BaBiAsO6 (P312) | DFT (r2SCAN) | enthalpy of formation: -1.7 eV atom⁻¹
B4P2AsSb (P3m1) | DFT-PBEsol | enthalpy of formation: 0.0 eV atom⁻¹
silicon(IV) selenide (SiSe2) (P63/mmc) | DFT (LDA) | enthalpy of formation: 0.0 eV atom⁻¹ [expt.: SiSe2 (phase not stated): formation enthalpy -177.6 kJ/mol, or -0.6136 eV/atom (single crystal, 298.15 K, fluorine combustion calorimetry)]
CuCNSe (P63mc) | DFT-PBEsol | enthalpy of formation: 0.3 eV atom⁻¹
ScAu4As2 (P42/mnm) | hybrid DFT (HSE06) (remark: doubtful: it includes the strain energy of another functional's geometry) | enthalpy of formation: -0.2 eV atom⁻¹
NiCo3 (P4/nmm) | PET-OMat-S (machine-learned potential) | enthalpy of formation: 0.0 eV atom⁻¹
PbZn2SeTe2 (P3m1) | PET-OMat-S (machine-learned potential) | enthalpy of formation: -0.4 eV atom⁻¹
InAl5As5Sb (Cm) | MACE-MPA-0 (machine-learned potential) | enthalpy of formation: -0.4 eV atom⁻¹
Fe9Al2Si (P-3m1) | MACE-MPA-0 (machine-learned potential) | enthalpy of formation: -0.2 eV atom⁻¹
Ag4Mg5Tl (P4/mmm) | vdW-DF-cx (remark: doubtful: it includes the strain energy of another functional's geometry) | enthalpy of formation: -0.2 eV atom⁻¹
Mg3CdO4 (Cmmm) | r2SCAN+rVV10 | enthalpy of formation: -2.5 eV atom⁻¹
Nb3Co3Pt2 (Pmm2) | MACE-MPA-0 (machine-learned potential) | enthalpy of formation: -0.2 eV atom⁻¹